{"formula": "metathesis reaction MoI4 + Al(CH3)2Cl → MoClI3 + Al(CH3)2I in the gas phase", "xc": "ωB97X-D3(BJ)", "R_Mo–I (reacting bond in reactant 1) [Å]": 2.53, "Mayer bond order (MBO) of the reactive Mo–I bond in the first reactant": 1.28, "Hirshfeld stockholder charge of the first reactant's molybdenum atom [e]": 0.34, "second reactant's reacting Al–Cl bond length [Å]": 2.11, "BO_Mayer(Al–Cl) of the reacting bond in reactant 2": 1.14, "Hirshfeld charge of the aluminum atom in the second reactant [e]": 0.58}
{"formula": "gas-phase formation of MoO2ClI and HI from MoO2I2 and HCl by protonolysis", "xc": "ωB97X-D3(BJ)", "R_Mo–I (reacting bond in reactant 1) [Å]": 2.57, "Mayer bond order (MBO) of the reactive Mo–I bond in the first reactant": 1.12, "Hirshfeld stockholder charge of the first reactant's molybdenum atom [e]": 0.75, "second reactant's reacting H–Cl bond length [Å]": 1.28, "BO_Mayer(H–Cl) of the reacting bond in reactant 2": 0.99}